Calculated properties

NiSb₂Ti₃Zr₃ [#157], Ag_Ti defect, 1 in 9 by r²SCAN+SOC -> density of states N(E) averaged over approximately E_F ± 0.4 eV 0.834 states/eV per atom
C₈Ta₅Ti₃ [#160] by HSEsol -> density of states N(E) averaged over approximately E_F ± 0.4 eV 0.230 states/eV per atom
In₃Ni₅Sn₂ [#63] by HSE06 -> density of states N(E) averaged over approximately E_F ± 0.4 eV 0.297 states/eV per atom
InSnZr [#63], neutral V_Zr defect, 36-atom cell by r2SCAN -> density of states N(E) averaged over approximately E_F ± 0.4 eV 0.446 states/eV per atom
Ni2AuSe3 [P-3m1], Ag substituting for Au, 1 in 6 by PBEsol -> density of states N(E) averaged over approximately E_F ± 0.4 eV 0.399 states/eV per atom
CdF₆Fr₂K [#87], neutral V_F defect (site 2 of 2), 30-atom cell by r2SCAN (remark: doubtful: a label or description may not fit the structure that was computed) -> density of states N(E) averaged over approximately E_F ± 0.4 eV 0.514 states/eV per atom
barium digermanide [#191] by WC (remark: doubtful) -> density of states N(E) averaged over approximately E_F ± 0.4 eV 0.516 states/eV per atom
Ge₁₅Sn [#111], In_Ge defect (site 1 of 6), 6.67% In by LDA -> density of states N(E) averaged over approximately E_F ± 0.4 eV 0.160 states/eV per atom